formula	space group	theory	shear modulus [GPa]	Young's modulus [GPa]	measured
PbGeTe$_{2}$	Cm	r2SCAN+rVV10	21	53	-
Gd2Mg3Au5	R-3m	DFT (PBE)	23	63	-
ThSi	Pnma	DFT (r2SCAN)	37	98	-
CsNiCrBr$_{6}$	F$\bar{4}$3m	r2SCAN+U	20	51	-
KTa(PO$_{4}$)$_{2}$	P$\bar{3}$	DFT (r2SCAN)	22	48	-
Na$_{2}$MgSn	P6$_{3}$/mmc	DFT (PBE)	18	43	-
BaThO3	Imma	DFT (r2SCAN)	51	133	-
chalcopyrite BeCN$_{2}$	-	DFT (r2SCAN)	308	706	-
Ca$_{2}$Be$_{3}$SiAs$_{2}$	P6$_{3}$/mmc	DFT (r2SCAN)	56	133	-
Li2Si2O5	Aem2	DFT (r2SCAN)	43	108	Li2Si2O5 (amorphous): shear modulus 30 GPa, Young's modulus 81.1 GPa
Co$_{2}$VGe	Fm$\bar{3}$m	DFT (r2SCAN)	90.4	239	-
Ca$_{3}$U$_{2}$Cl$_{12}$	P$\bar{3}$	r2SCAN+rVV10	22	56	-
NiBe3	P4/mmm	DFT (r2SCAN)	77	198	-
YRh$_{2}$B	Pnma	DFT (r2SCAN)	41	114	-
NiUF$_{6}$	R$\bar{3}$	r2SCAN+rVV10	19	48	-
Ti$_{2}$AsO	P6$_{3}$/mmc	DFT (PBE)	79.1	204	-